When the 119Sn Mössbauer spectrum of Ba2SnGeTe5 (Cmc21) is calculated with r²SCAN+rVV10, the isomer shift at Sn nuclei (CaSnO3 or SnO2 standard) is 3.22 mm/s, the quadrupolar splitting for Sn is 0.51 mm/s, the Sn-site V_zz is -6.17 ×10²¹ V/m² and the asymmetry parameter η of the Sn EFG tensor is 0.17.
When the 119Sn Mössbauer resonance in Ca5Sn (Cmmm) is calculated with r2SCAN, the isomer shift at Sn nuclei (CaSnO3 or SnO2 standard) is 1.82 mm/s, the quadrupolar splitting for Sn is 0.45 mm/s, the Sn-site V_zz is -5.45 ×10²¹ V/m² and the asymmetry parameter η of the Sn EFG tensor is 0.08.
When the 119Sn Mössbauer resonance in InSnTe2 (R-3m) is calculated with r²SCAN+rVV10, the isomer shift at Sn nuclei (CaSnO3 or SnO2 standard) is 3.36 mm/s, the quadrupolar splitting for Sn is 0.05 mm/s, the Sn-site V_zz is -0.62 ×10²¹ V/m² and the asymmetry parameter η of the Sn EFG tensor is 0.00.
When the 119Sn Mössbauer resonance in Ti6Sn2As (P-62m) is calculated with r2SCAN, the isomer shift at Sn nuclei (CaSnO3 or SnO2 standard) is 1.72 mm/s, the quadrupolar splitting for Sn is -1.10 mm/s, the Sn-site V_zz is 13.2 ×10²¹ V/m² and the asymmetry parameter η of the Sn EFG tensor is 0.00.
We ran r2SCAN on the 119Sn Mössbauer spectrum of half-Heusler ScAuSn (F-43m) and found that its isomer shift at Sn nuclei (CaSnO3 or SnO2 standard) is 1.64 mm/s and its quadrupolar splitting for Sn is 0.00 mm/s.
When the 119Sn Mössbauer resonance in MgSnTe2 (P3m1) is calculated with r²SCAN+rVV10, the isomer shift at Sn nuclei (CaSnO3 or SnO2 standard) is 3.64 mm/s, the quadrupolar splitting for Sn is 0.21 mm/s, the Sn-site V_zz is -2.59 ×10²¹ V/m² and the asymmetry parameter η of the Sn EFG tensor is 0.00.
When the 119Sn Mössbauer resonance in NaCeSn (P63/mmc) is calculated with r2SCAN, the isomer shift at Sn nuclei (CaSnO3 or SnO2 standard) is 1.93 mm/s, the quadrupolar splitting for Sn is 0.30 mm/s, the Sn-site V_zz is -3.65 ×10²¹ V/m² and the asymmetry parameter η of the Sn EFG tensor is 0.03.
We ran r2SCAN on the 119Sn Mössbauer resonance in Rh4SnAs3 (Imm2) and found that its isomer shift at Sn nuclei (CaSnO3 or SnO2 standard) is 1.82 mm/s, its quadrupolar splitting for Sn is 0.57 mm/s, its Sn-site V_zz is -6.75 ×10²¹ V/m² and its asymmetry parameter η of the Sn EFG tensor is 0.32.
When the 119Sn Mössbauer spectrum of CsCeSnSe4 (P21/m) is calculated with r²SCAN+rVV10, the isomer shift at Sn nuclei (CaSnO3 or SnO2 standard) is 1.46 mm/s, the quadrupolar splitting for Sn is 0.39 mm/s, the Sn-site V_zz is -4.16 ×10²¹ V/m² and the asymmetry parameter η of the Sn EFG tensor is 0.88.
When the 119Sn Mössbauer resonance in Ti9SnO20 (C2/m) is calculated with r2SCAN, the isomer shift at Sn nuclei (CaSnO3 or SnO2 standard) is 0.04 mm/s, the quadrupolar splitting for Sn is 0.35 mm/s, the Sn-site V_zz is -3.99 ×10²¹ V/m² and the asymmetry parameter η of the Sn EFG tensor is 0.53.
When the 119Sn Mössbauer resonance in Cs2HgSnI4 (C2/m) is calculated with r²SCAN+rVV10, the isomer shift at Sn nuclei (CaSnO3 or SnO2 standard) is 4.05 mm/s, the quadrupolar splitting for Sn is 0.39 mm/s, the Sn-site V_zz is -4.43 ×10²¹ V/m² and the asymmetry parameter η of the Sn EFG tensor is 0.58.
When the 119Sn Mössbauer resonance in Hf10VSnSb4 (I422) is calculated with r2SCAN, the isomer shift at Sn nuclei (CaSnO3 or SnO2 standard) is 1.50 mm/s, the quadrupolar splitting for Sn is 0.45 mm/s, the Sn-site V_zz is -5.38 ×10²¹ V/m² and the asymmetry parameter η of the Sn EFG tensor is 0.01.